Calculated properties

Ba2Sr3Nb10O30 (P1)
functional: DFT-r2SCAN
D_calc: 5.14 g/cc
decomposition energy ΔEd (compound minus competing phases): 32 meV atom⁻¹
cohesive energy per atom: 6.63 eV atom⁻¹

K2AgSb (#63)
functional: DFT-r2SCAN
D_calc: 3.73 g/cc
decomposition energy ΔEd (compound minus competing phases): -28 meV atom⁻¹
cohesive energy per atom: 2.29 eV atom⁻¹

NiAs2O4 (#135)
functional: DFT-r2SCAN
D_calc: 4.74 g/cc
decomposition energy ΔEd (compound minus competing phases): -35 meV atom⁻¹
cohesive energy per atom: 4.38 eV atom⁻¹

YZr4N6 (Cmcm)
functional: DFT-r2SCAN
D_calc: 6.36 g/cc
decomposition energy ΔEd (compound minus competing phases): -22 meV atom⁻¹
cohesive energy per atom: 6.97 eV atom⁻¹
DOS at EF: 0.11 per eV per atom

Sc4ZnGa3 (#38)
functional: DFT-r2SCAN
D_calc: 4.86 g/cc
decomposition energy ΔEd (compound minus competing phases): 43 meV atom⁻¹
cohesive energy per atom: 3.85 eV atom⁻¹
DOS at EF: 0.67 per eV per atom

GaMoO3 (#15)
functional: r2SCAN+U
D_calc: 5.46 g/cc
decomposition energy ΔEd (compound minus competing phases): 92 meV atom⁻¹

MgGaTi(PO4)3 (#161)
functional: r2SCAN+U
D_calc: 3.33 g/cc
decomposition energy ΔEd (compound minus competing phases): 10 meV atom⁻¹

Mg3TaRh4 (#47)
functional: DFT-r2SCAN
D_calc: 9.14 g/cc
decomposition energy ΔEd (compound minus competing phases): 30 meV atom⁻¹
cohesive energy per atom: 4.99 eV atom⁻¹
DOS at EF: 0.34 per eV per atom

CuMg2InSe4 (#31), spin-paired calculation
functional: r2SCAN+rVV10
D_calc: 4.49 g/cc
cohesive energy per atom: 3.62 eV atom⁻¹

KPd4Tl6 (#121)
functional: DFT-r2SCAN
D_calc: 10.48 g/cc
decomposition energy ΔEd (compound minus competing phases): 10 meV atom⁻¹
cohesive energy per atom: 2.92 eV atom⁻¹
DOS at EF: 0.54 per eV per atom

Ba3TaO6 (C2/m)
functional: DFT-r2SCAN
D_calc: 6.54 g/cc
cohesive energy per atom: 6.03 eV atom⁻¹
DOS at EF: 0.47 per eV per atom

HfGe2O6 (#15)
functional: DFT-r2SCAN
D_calc: 5.53 g/cc
decomposition energy ΔEd (compound minus competing phases): 63 meV atom⁻¹
cohesive energy per atom: 5.89 eV atom⁻¹

ordered Hf0.25Ti0.75N (#221)
functional: DFT-r2SCAN
D_calc: 7.76 g/cc
decomposition energy ΔEd (compound minus competing phases): 37 meV atom⁻¹
cohesive energy per atom: 6.85 eV atom⁻¹
DOS at EF: 0.41 per eV per atom

Ca2P6O17 (#4)
functional: r2SCAN+rVV10
D_calc: 2.92 g/cc
decomposition energy ΔEd (compound minus competing phases): 1 meV atom⁻¹
cohesive energy per atom: 5.56 eV atom⁻¹

gadolinium gallium garnet (Gd3Ga5O12)
functional: DFT-r2SCAN
D_calc: 7.10 g/cc
decomposition energy ΔEd (compound minus competing phases): -44 meV atom⁻¹
cohesive energy per atom: 5.79 eV atom⁻¹
lab value: density = 7.05 g/cm³ (garnet, synthetic, specific gravity)

ScInS3 (#36)
functional: DFT-r2SCAN
D_calc: 3.53 g/cc
decomposition energy ΔEd (compound minus competing phases): 45 meV atom⁻¹
cohesive energy per atom: 4.49 eV atom⁻¹

CdZn2Te3 (#9)
functional: r2SCAN+rVV10
D_calc: 5.75 g/cc
decomposition energy ΔEd (compound minus competing phases): 5 meV atom⁻¹
cohesive energy per atom: 2.56 eV atom⁻¹

Zr3Co3Tl (Cmcm)
functional: DFT-r2SCAN
D_calc: 8.93 g/cc
cohesive energy per atom: 4.87 eV atom⁻¹
DOS at EF: 0.722 per eV per atom

SrPtAs (#194)
functional: r2SCAN+rVV10
D_calc: 8.49 g/cc
decomposition energy ΔEd (compound minus competing phases): 18 meV atom⁻¹
cohesive energy per atom: 4.84 eV atom⁻¹
DOS at EF: 0.64 per eV per atom

La2UTc2 (#15)
functional: r2SCAN+rVV10
D_calc: 9.64 g/cc
cohesive energy per atom: 5.66 eV atom⁻¹
DOS at EF: 0.98 per eV per atom

CaRh2O4 (#62)
functional: r2SCAN+rVV10
D_calc: 6.86 g/cc
cohesive energy per atom: 5.31 eV atom⁻¹

neodymium niobate (#15)
functional: DFT-r2SCAN
D_calc: 6.22 g/cc
decomposition energy ΔEd (compound minus competing phases): -94 meV atom⁻¹

Gd6NiTe2 (P-62m)
functional: DFT-r2SCAN
D_calc: 8.44 g/cc
decomposition energy ΔEd (compound minus competing phases): -2 meV atom⁻¹
cohesive energy per atom: 4.49 eV atom⁻¹
DOS at EF: 0.68 per eV per atom

ordered Cd0.2Zn0.8Te0.8S0.2 (#82)
functional: r2SCAN+rVV10
D_calc: 5.60 g/cc
decomposition energy ΔEd (compound minus competing phases): 34 meV atom⁻¹
cohesive energy per atom: 2.70 eV atom⁻¹

Lu2V2O7 (#12)
functional: DFT-r2SCAN
D_calc: 6.13 g/cc
decomposition energy ΔEd (compound minus competing phases): 50 meV atom⁻¹
cohesive energy per atom: 6.62 eV atom⁻¹

Ba4P2O (#14)
functional: DFT-r2SCAN
D_calc: 4.66 g/cc
decomposition energy ΔEd (compound minus competing phases): -16 meV atom⁻¹
cohesive energy per atom: 4.23 eV atom⁻¹

ordered Sr1.5Ca0.5NCl (#8)
functional: DFT-r2SCAN
D_calc: 3.79 g/cc
decomposition energy ΔEd (compound minus competing phases): 13 meV atom⁻¹
cohesive energy per atom: 4.15 eV atom⁻¹

Ba4GaSn3 (Pmm2)
functional: r2SCAN+rVV10
D_calc: 5.29 g/cc
decomposition energy ΔEd (compound minus competing phases): 37 meV atom⁻¹
cohesive energy per atom: 3.56 eV atom⁻¹
DOS at EF: 0.38 per eV per atom

InAlTe3 (#9)
functional: DFT-r2SCAN
D_calc: 4.97 g/cc
decomposition energy ΔEd (compound minus competing phases): 3 meV atom⁻¹
cohesive energy per atom: 3.07 eV atom⁻¹

Ni15Ti4O24 (P-3m1)
functional: r2SCAN+U
D_calc: 5.57 g/cc
decomposition energy ΔEd (compound minus competing phases): -4 meV atom⁻¹

TiSn4O10 (#2)
functional: DFT-r2SCAN
D_calc: 6.43 g/cc
decomposition energy ΔEd (compound minus competing phases): 21 meV atom⁻¹
cohesive energy per atom: 5.21 eV atom⁻¹

Re4As5S4 (F-43m)
functional: DFT-r2SCAN
D_calc: 8.44 g/cc
decomposition energy ΔEd (compound minus competing phases): 9 meV atom⁻¹
cohesive energy per atom: 4.73 eV atom⁻¹
DOS at EF: 0.21 per eV per atom